Simulation summary

α-cristobalite SiO2(101) with 4.9 single silanols per nm², O atom (in CH3O3S; bonded to S) of the adsorbed product of the step OH* + MeSO3H → O3SMe* + H2O, coverage 0.61 per nm²
functional: r2SCAN+rVV10
remark: the product may have lower forms
bonded O–S distance: 1.42 Å
Δz above the uppermost heavy atom of the adsorbate-free surface: 2.2 Å